r2SCAN+U predicts that cubic F7 Mo2 Tl1 in Fm-3m, #225 has a density of 6.19 g/cm³ and an energy above competing phases of 296 meV/atom. r2SCAN+rVV10 gives hexagonal Be1 Eu1 O4 Si1 in P6<sub>3</sub>, #173 a density of 5.07 g/cm³, an energy above competing phases of 12 meV/atom and a cohesive energy of 6.40 eV/atom.